DFT results

formula, system, functional, remark, result
wurtzite Zn0.67Mg0.33O with Si on 2.08% of the cation sites and compensating vacancies on 2.08% of the cation sites, "stress-free, one quasi-random Zn30Mg16SiO48 cell, single domain", DFT (LDA), not checked against measurements, "piezoelectric stress constant e33 1.47 C/m²; piezoelectric stress constant e31 -0.68 C/m²; piezoelectric stress constant e15 -0.49 C/m²; effective piezoelectric stress coefficient e31,f of a clamped film -1.48 C/m²"
wurtzite Zn0.67Mg0.33O with Sc on 12.5% of the cation sites and compensating vacancies on 6.25% of the cation sites, "stress-free, one quasi-random Zn23Mg16Sc6O48 cell, single domain", DFT-PBEsol, not checked against measurements; functionals disagree widely, piezoelectric stress constant e33 2.18 C/m²
Pca2₁ HfO₂ with 6.25% Y on cation sites and 3.12% H on anion sites, "stress-free, one quasi-random Hf30Y2O62H2 cell, single domain, axis 1 the long one and 3 along the polarization as counted from fluorite", DFT-HSE06, not checked against measurements, piezoelectric stress constant e33 -1.21 C/m²; piezoelectric stress constant e31 -1.69 C/m²; piezoelectric stress constant e32 -1.35 C/m²; piezoelectric stress constant e15 -0.27 C/m²; piezoelectric stress constant e24 0.49 C/m²
polar orthorhombic (Pca21) ZrO2 with Sr on 6.25% of the cation sites and Nb on 12.5% of the cation sites, "stress-free, one quasi-random Zr26Nb4Sr2O64 cell, single domain, axis 1 the long one and 3 along the polarization as counted from fluorite", DFT-PBEsol, not checked against measurements, piezoelectric stress constant e33 -1.30 C/m²; piezoelectric stress constant e31 -2.10 C/m²; piezoelectric stress constant e32 -2.19 C/m²; piezoelectric stress constant e15 -0.15 C/m²; piezoelectric stress constant e24 1.09 C/m²
anion-doped polar o-Hf₀.₅Zr₀.₅O₂ with 3.12% of the anion sites occupied by N and 1.56% of the O sites vacant as charge compensation, "(111) film at 0% biaxial strain, one quasi-random Hf16Zr16O61N2 cell, single domain, axis 1 the long one and 3 along the polarization as counted from fluorite", DFT (LDA), not checked against measurements, piezoelectric stress constant e33 -1.27 C/m²; piezoelectric stress constant e31 -1.02 C/m²; piezoelectric stress constant e32 -1.35 C/m²; piezoelectric stress constant e15 -0.12 C/m²; piezoelectric stress constant e24 0.71 C/m²
"Hf₀.₅Zr₀.₅O₂:(Mg,Ta) in the polar Pca2₁ phase, on 6.25% and 12.5% of cation sites respectively", "stress-free, one quasi-random Hf13Zr13Ta4Mg2O64 cell, single domain, axis 1 the long one and 3 along the polarization as counted from fluorite", DFT-HSE06, not checked against measurements, piezoelectric stress constant e33 -1.51 C/m²; piezoelectric stress constant e31 -2.62 C/m²; piezoelectric stress constant e32 -1.71 C/m²; piezoelectric stress constant e15 -0.40 C/m²; piezoelectric stress constant e24 0.54 C/m²
"Hf₀.₅Zr₀.₅O₂:(Al,Ta) in the polar Pca2₁ phase, on 6.25% and 6.25% of cation sites respectively", "(001) film at 0% biaxial strain, one quasi-random Hf14Zr14Al2Ta2O64 cell, single domain, axis 1 the long one and 3 along the polarization as counted from fluorite", DFT-PBEsol, not checked against measurements, piezoelectric stress constant e33 -1.55 C/m²; piezoelectric stress constant e31 -2.18 C/m²; piezoelectric stress constant e32 -1.73 C/m²; piezoelectric stress constant e15 -0.38 C/m²; piezoelectric stress constant e24 0.77 C/m²
polar Pca2₁ phase of Hf₀.₇₅Zr₀.₂₅O₂ with 6.25 cat.% Ti, "stress-free, one quasi-random Hf23Zr7Ti2O64 cell, single domain, axis 1 the long one and 3 along the polarization as counted from fluorite", DFT-PBEsol, not checked against measurements, piezoelectric stress constant e33 -1.55 C/m²; piezoelectric stress constant e31 -2.14 C/m²; piezoelectric stress constant e32 -1.77 C/m²; piezoelectric stress constant e15 -0.39 C/m²; piezoelectric stress constant e24 0.73 C/m²
"wurtzite Al₀.₆₇Sc₀.₃₃N alloyed with Ca and Ti at 8.33% and 8.33% of the cation sites, respectively", "stress-free, one quasi-random Al24Sc16Ti4Ca4N48 cell, single domain", DFT (LDA), not checked against measurements; functionals disagree widely, piezoelectric stress constant e33 4.17 C/m²
polar orthorhombic (Pca21) HfO2 with La on 3.12% of the cation sites and H on 1.56% of the anion sites, "stress-free, one quasi-random Hf31LaO63H cell, single domain, axis 1 the long one and 3 along the polarization as counted from fluorite", r²SCAN+rVV10, not checked against measurements, piezoelectric stress constant e33 -1.42 C/m²; piezoelectric stress constant e31 -1.60 C/m²; piezoelectric stress constant e32 -1.44 C/m²; piezoelectric stress constant e15 -0.25 C/m²; piezoelectric stress constant e24 0.59 C/m²
"wurtzite GaN alloyed with Mg and Sn at 16.7% and 16.7% of the cation sites, respectively", "stress-free, one quasi-random Ga32Mg8Sn8N48 cell, single domain", DFT-r2SCAN, not checked against measurements, "piezoelectric stress constant e33 1.02 C/m²; piezoelectric stress constant e31 -0.48 C/m²; piezoelectric stress constant e15 -0.32 C/m²; effective piezoelectric stress coefficient e31,f of a clamped film -0.77 C/m²"
"ZrO₂:(Ga,V) in the polar Pca2₁ phase, on 3.12% and 3.12% of cation sites respectively", "stress-free, one quasi-random Zr30GaVO64 cell, single domain, axis 1 the long one and 3 along the polarization as counted from fluorite", DFT-HSE06, not checked against measurements, piezoelectric stress constant e33 -1.67 C/m²; piezoelectric stress constant e31 -2.72 C/m²; piezoelectric stress constant e32 -2.00 C/m²; piezoelectric stress constant e15 -0.55 C/m²; piezoelectric stress constant e24 0.71 C/m²
polar orthorhombic (Pca21) Hf0.5Zr0.5O2 with La on 12.5% of the cation sites and F on 6.25% of the anion sites, "stress-free, one quasi-random Hf14Zr14La4O60F4 cell, single domain, axis 1 the long one and 3 along the polarization as counted from fluorite", DFT-PBEsol, not checked against measurements, piezoelectric stress constant e33 -1.28 C/m²; piezoelectric stress constant e31 -1.52 C/m²; piezoelectric stress constant e32 -1.13 C/m²; piezoelectric stress constant e15 -0.18 C/m²; piezoelectric stress constant e24 0.65 C/m²
wz-ZnO alloyed with S at an anion fraction of 8.33%, "stress-free, Zn48O44S4 cell, single domain", DFT (LDA), not checked against measurements, "piezoelectric stress constant e33 1.26 C/m²; piezoelectric stress constant e31 -0.63 C/m²; piezoelectric stress constant e15 -0.50 C/m²; effective piezoelectric stress coefficient e31,f of a clamped film -1.26 C/m²"
"ZrO₂:(Ba,W) in the polar Pca2₁ phase, on 3.12% and 3.12% of cation sites respectively", "stress-free, one quasi-random Zr30BaWO64 cell, single domain, axis 1 the long one and 3 along the polarization as counted from fluorite", DFT-PBEsol, not checked against measurements, piezoelectric stress constant e33 -1.89 C/m²; piezoelectric stress constant e31 -2.39 C/m²; piezoelectric stress constant e32 -1.82 C/m²; piezoelectric stress constant e15 -0.30 C/m²; piezoelectric stress constant e24 0.86 C/m²
wurtzite Zn0.67Mg0.33O with Ga on 4.17% of the cation sites and compensating vacancies on 2.08% of the cation sites, "stress-free, one quasi-random Zn29Mg16Ga2O48 cell, single domain", DFT-HSE06, not checked against measurements, "piezoelectric stress constant e33 1.35 C/m²; piezoelectric stress constant e31 -0.59 C/m²; piezoelectric stress constant e15 -0.41 C/m²; effective piezoelectric stress coefficient e31,f of a clamped film -1.28 C/m²"
polar orthorhombic (Pca21) ZrO2 with Ba on 6.25% of the cation sites and Ta on 12.5% of the cation sites, "stress-free, one quasi-random Zr26Ta4Ba2O64 cell, single domain, axis 1 the long one and 3 along the polarization as counted from fluorite", DFT-r2SCAN, not checked against measurements, piezoelectric stress constant e33 -1.86 C/m²; piezoelectric stress constant e31 -3.15 C/m²; piezoelectric stress constant e32 -2.64 C/m²; piezoelectric stress constant e15 -0.46 C/m²; piezoelectric stress constant e24 0.51 C/m²